Simulation summary

Pd₃Cu₃In₂ [#47] was studied in DFT-PBEsol, where its density of states N(E) averaged over approximately E_F ± 0.4 eV equals 0.311 states/eV per atom.

Within DFT-HSE06, TiAg₄ [#71] is found to have a density of states N(E) averaged over approximately E_F ± 0.4 eV of 0.440 states/eV per atom.

A neutral Fe vacancy defect in FeMn₂S₄ [#8] (28 atoms per supercell) was studied in DFT (LDA) (remark: doubtful), where its density of states N(E) averaged over approximately E_F ± 0.4 eV equals 0.873 states/eV per atom, its spin polarization around the Fermi energy equals 4.27 %, its net magnetic moment of the simulation cell (spin only) equals 0.407 μ_B and its largest local magnetic moment (spin contribution) equals 3.030 μ_B.

Within DFT-PBEsol, a film with its surfaces parallel to the (010) planes of BiSb₃Te₆ (~8 Å thick, indexed on the ordered crystal's axes, outermost Te replaced by S) is found to have a mean nearest-neighbour distance of 2.807 angstrom, a distance between the outermost atomic planes of 7.043 angstrom and a distance from a substituted site to the nearest host atom in the film of 2.560 angstrom.

Within r2SCAN+SOC, Ge incorporated on the Ga sublattice in NaCl-type gallium telluride (1 of 27 replaced) (remark: doubtful) is found to have a density of states N(E) averaged over approximately E_F ± 0.4 eV of 0.460 states/eV per atom.

Ti₂In₅ (100) [#127] (t_film = 5.0 Å) was studied in DFT-r2SCAN, where its work function equals 3.9 eV.

BaRu₂O₆ [#162] was studied in DFT (LDA) (remark: doubtful: it includes the strain energy of another functional's geometry), where its formation energy per atom equals -1.8 eV atom⁻¹.

Within DFT-HSE06, a neutral Ga-on-Sr antisite in SrRhAuGa2 [P4/nmm] (30-atom cell) is found to have a density of states N(E) averaged over approximately E_F ± 0.4 eV of 0.339 states/eV per atom.

Within optB88-vdW, Ga incorporated on the Zn sublattice (next to 10 Zn) in MgHfZn₁₁ [#2] (1 of 22 replaced) is found to have a density of states N(E) averaged over approximately E_F ± 0.4 eV of 0.235 states/eV per atom.

Neutral antisite Cd on the Te sublattice in Cd₇Se₅Te₂ [#119] (supercell size: 28 atoms, reference: pure elements) was studied in r2SCAN+rVV10 (remark: doubtful: it includes the strain energy of another functional's geometry), where its ΔE_f equals 3.3 eV.

Within HSE06+D3(BJ), Bi incorporated on the Te sublattice (next to 3 Ti) in TiPtTe₄ [#164] (1 of 16 replaced) is found to have a substitution energy of 1.1 eV.

Cu incorporated on the Ag sublattice in Y₄AgIn [#123] (1 of 4 replaced) was studied in DFT-r2SCAN, where its substitution energy equals 0.3 eV.

A neutral Zr vacancy (next to 2 Ge and 2 Si) in Zr3GeSi [C2/m] (30-atom cell) was studied in DFT-HSE06, where its density of states N(E) averaged over approximately E_F ± 0.4 eV equals 0.546 states/eV per atom.

Within DFT-r2SCAN, the neutral Fe self-interstitial in YFePdSi₂ [#119] (25 atoms per supercell) is found to have a displacement d_max of the most displaced host atom of 0.286 angstrom.

Within DFT-PBEsol, P substituting for In in AgInTe2 [I-42d] (1 in 8) is found to have a calculated maximum bandgap in the neighbourhood of the Fermi energy of 0.220 eV and a calculated energy separation between the highest filled and lowest empty states of 0.220 eV. Measurements on undoped AgInTe2 (I-42d) find a band gap of 0.95 eV (300 K, thermal gap).

Within MS-B86bl, ZrGa₂Al (100) [#119] (t_film = 5.8 Å) is found to have a density of states N(E) averaged over approximately E_F ± 0.2 eV of 0.775 states/eV per atom.